When Ca on Zr's site next to Cl on O's site in monoclinic ZrO2 (P21/c) (in its lowest form at each charge) is calculated with r²SCAN (remark: the supercell may bias an open shell's anisotropy; unreliable, as a carrier is only weakly bound; not checked against measurements), the sensitivity of the defect formation energy to biaxial tensile strain in the (001) plane, charge state -2, electron chemical potential at the VBM is -426 meV/% and the strain coefficient of the formation energy for uniaxial stress along [100], tension positive, charge state q = -2, E<sub>F</sub> = VBM is -135 meV/%. When a Si atom (bonded to 1 O at 1.62 Å and 3 N at 1.73 to 1.79 Å; bonded to the added O; 3.1 Å into the amorphous Si3N4 from the interface) at interstitial O (charge 0; 2.9 Å into the amorphous Si3N4 from the interface) in a stack of SiO<sub>2</sub>-on-Si<sub>3</sub>N<sub>4</sub> structure is calculated with r2SCAN ΔSCF on HSE06 geometries (remark: atoms' shifts narrowly missed their lab check; one small model of the interface; atoms move off their sites; the frozen core made Si's shifts 12% too large in test molecules), the XPS binding-energy shift of Si 2p from the same atom's defect-free value is 0.35 eV. When randomly placed Ge atoms on W sites in W (Im-3m) (12.0 per 100 lattice sites) is calculated with r2SCAN on PBEsol geometries, the g(E<sub>F</sub>), electronic density of states per atom at the Fermi level is 0.42 states/(eV atom). We ran harmonic transition-state theory on RPBE//rev-vdW-DF2 on the reaction Ru(cyclo[C(CH(CH2)(CH3))CHCHC(CH3)CHCH])(chd)* → Ru(chd)* + cyclo[C(CH(CH2)(CH3))CHCHC(CH3)CHCH]* on Ru(10-15) (chd: 1,3-cyclohexadiene) (remark: an adsorbate's ring lies on the surface, and has nearly left its metal; the barrier may be too low, as DFT didn't follow the whole path) and found that its 200 °C forward rate constant, log10(k/s⁻¹) is 11.9, its 300 °C forward rate constant, log10(k/s⁻¹) is 12.1 and its 400 °C forward rate constant, log10(k/s⁻¹) is 12.2. When a surface O atom (bonded to H and Al, and to Ga of the adsorbate; donating an H bond to O; level with the adsorbate-free surface's top heavy atom) beside intact adsorbed GaMe3 on AlN(10-10) fully covered with Al-OH and N-H groups (one OH per top Al, one H per top N) (coverage 1.08 per nm²) is calculated with r2SCAN+rVV10 (remark: the surface is metastable, as it has a lower form), the O–H bond length is 0.99 Å, the O–Al bond length is 1.76 Å, the length of the O-Ga bond to the adsorbed species is 2.10 Å and the H···acceptor distance of the hydrogen bond donated to O is 1.77 Å. We ran LAK on r2SCAN geometries on a Ga atom (bonded to 4 O; to 5 O without the defect; 2.33 Å from the defect) at an O vacancy (charge 0; the missing O was bonded to 3 Ga; nearest metals Ga at 1.4 Å, Ga at 1.7 Å, Ga at 2.3 Å, Ga at 3.0 Å and Ga at 3.6 Å) in amorphous Ga2O3 (remark: such values missed their lab check; a learned potential made the glass) and found that its ⁷¹Ga quadrupole coupling C_Q (eQV_zz/h) is 14.2 MHz. We ran r²SCAN on a defect pair of a phosphorus-on-silicon substitution and a boron-on-silicon substitution (PSi–BSi) in HfSiO<sub>4</sub> (I4<sub>1</sub>/amd) (charge 0) (remark: such values missed their lab check) and found that its initial-state O 1s BE shift vs. pristine bulk (one atom at 1.8 Å from the defect center, lower-valued of 2 distinct environments there) is -0.52 eV, its O 1s BE shift vs. defect-free bulk in the initial-state approximation (single atom 1.8 Å from the defect centre, higher-valued of 2 environments at this distance) is 0.96 eV, its oxygen 1s initial-state chemical shift in binding energy, referenced to the perfect lattice and averaged over the 2 atoms in the lower-valued of 2 distinct sets lying 2.0 Å from the centre of the defect is -0.55 eV, its mean O 1s BE shift vs. defect-free bulk in the initial-state approximation (2 atoms 2.0 Å from the defect centre, higher-valued of 2 groups at this distance) is 1.02 eV, its initial-state O 1s BE shift vs. pristine bulk (one atom at 3.3 Å from the defect center, lower-valued of 2 distinct environments there) is -0.58 eV and its O 1s BE shift vs. defect-free bulk in the initial-state approximation (single atom 3.3 Å from the defect centre, higher-valued of 2 environments at this distance) is 1.01 eV. We ran G0W0@ωB97X-D3(BJ)//ωB97X-D3(BJ) on gaseous WF5(SH) (name: pentafluoro(sulfanyl)tungsten) (remark: not checked against measurements) and found that its BE of occupied level 7 (levels counted from the highest, degeneracies grouped) is 15.8 eV, its BE of occupied level 8 (levels counted from the highest, degeneracies grouped) is 16.6 eV, its BE of occupied level 9 (levels counted from the highest, degeneracies grouped) is 17.5 eV, its BE of occupied level 10 (levels counted from the highest, degeneracies grouped) is 18.2 eV, its BE of occupied level 11 (levels counted from the highest, degeneracies grouped) is 18.5 eV and its BE of occupied level 12 (levels counted from the highest, degeneracies grouped) is 19.2 eV. When an O atom (bonded to 2 In and 1 Zn at 1.94 to 2.04 Å) in amorphous ternary oxide containing indium and zinc in a mole ratio of 2 to 1 (defect-free, quenched sample 8) is calculated with r2SCAN with semicore states (remark: such values missed their lab check; a learned potential made the glass), the ¹⁷O QCC (C_Q) is 5.42 MHz. When oxygen vacancy (V_O) close to the interface between amorphous La<sub>2</sub>O<sub>3</sub> and amorphous HfO<sub>2</sub> (4.1 Å into the amorphous HfO2 from interface 2, at a site bonded to 3 Hf) is calculated with HSE (remark: one site in one model; a nearby site is lower; a lower state of another sort isn't counted; a lower structure may be missing; this method missed its lab check; includes rebonding), the vertical charge transition level above the VBM of amorphous La<sub>2</sub>O<sub>3</sub> (charge +2 → +1) is 4.08 eV, the E<sub>rel</sub> (q: +2 → +1, after the vertical transition) is 1.22 eV, the vertical charge transition level above the VBM of amorphous La<sub>2</sub>O<sub>3</sub> (charge +1 → +2) is 1.59 eV, the E<sub>rel</sub> (q: +1 → +2, after the vertical transition) is 1.27 eV and the mass-weighted structural difference between the equilibrium geometries in charge states +2 and +1 is 5.8 amu^½ Å. When the MoO<sub>2</sub>I<sub>2</sub> + SiCl<sub>4</sub> → MoO<sub>2</sub>ClI + SiCl<sub>3</sub>I ligand-exchange transition state in the gas phase (singlet path) is calculated with ωB97X-D3(BJ), the r(Si–I) for the bond being formed is 2.66 Å and the MBO(Si···I) for the bond being formed is 0.70. We ran LDA on r2SCAN+rVV10 geometries on a vacuum-separated ZrO<sub>2</sub> (-111) slab containing 6 cation layers and constructed from the monoclinic structure (space group P21/c) (2×1 cell, bare, doped with 2 Al for Zr and 1 O vacancy per 89 Å² cell, dopants in the middle layers) (remark: not checked against measurements) and found that its energy of solution with corundum consumed and monoclinic ZrO<sub>2</sub> released is 1.773 eV per Al and its magnitude of the doping-induced change in the vacuum-level step is 0.06 eV.